tungsten (110) surface with adsorbed O from an O2 exposure of 10 × 10⁻⁶ Torr·s at 300 K by the mean of r2SCAN and BEEF-vdW -> incremental adsorption energy per atom for the last O atoms -3.76 eV, average O adsorption energy -3.97 eV
oxygen on a monolayer of Pt on Ru(0001), after 100 L of O2 at 300 K by PET-MAD (a learned potential) -> incremental adsorption energy per atom for the last O atoms -0.785 eV, average O adsorption energy -1.17 eV
ruthenium (0001) surface with adsorbed O from an O2 exposure of 4 × 10⁻⁶ Torr·s at 200 K by the mean of r2SCAN and BEEF-vdW -> incremental adsorption energy per atom for the last O atoms -1.92 eV, average O adsorption energy -2.42 eV
niobium (110) surface with adsorbed O from an O2 exposure of 100 × 10⁻⁶ Torr·s at 300 K by PET-MAD (a learned potential) -> incremental adsorption energy per atom for the last O atoms -4.93 eV, average O adsorption energy -5.51 eV
zirconium (0001) surface with adsorbed O from an O2 exposure of 1 × 10⁻⁶ Torr·s at 300 K by the mean of r2SCAN and BEEF-vdW -> incremental adsorption energy per atom for the last O atoms -6.04 eV, average O adsorption energy -6.02 eV
oxygen on Ir(111), after 10 L of O2 at 700 K by r2SCAN (VASP) -> incremental adsorption energy per atom for the last O atoms -1.49 eV, average O adsorption energy -1.64 eV
monolayer Pd/Ru(0001) surface with oxygen adsorbed from 30 L of O2 at 400 K by the mean of r2SCAN and BEEF-vdW -> incremental adsorption energy per atom for the last O atoms -0.765 eV, average O adsorption energy -0.759 eV
oxygen on Pt(111), after 100 L of O2 at 300 K by BEEF-vdW (VASP) -> incremental adsorption energy per atom for the last O atoms -0.955 eV, average O adsorption energy -0.95 eV
rhodium (111) surface with adsorbed O from an O2 exposure of 10 × 10⁻⁶ Torr·s at 450 K by BEEF-vdW (VASP) -> incremental adsorption energy per atom for the last O atoms -1.22 eV, average O adsorption energy -1.62 eV
molybdenum (110) surface with adsorbed O from an O2 exposure of 1000 × 10⁻⁶ Torr·s at 250 K by PET-MAD (a learned potential) -> incremental adsorption energy per atom for the last O atoms -4.18 eV, average O adsorption energy -4.70 eV
monolayer Rh/Ir(111) surface with oxygen adsorbed from 30 L of O2 at 200 K by the mean of r2SCAN and BEEF-vdW -> incremental adsorption energy per atom for the last O atoms -1.51 eV, average O adsorption energy -1.73 eV
silver (111) surface with adsorbed O from an O2 exposure of 1000 × 10⁻⁶ Torr·s at 250 K by PET-MAD (a learned potential) -> incremental adsorption energy per atom for the last O atoms -1.42 eV, average O adsorption energy -1.41 eV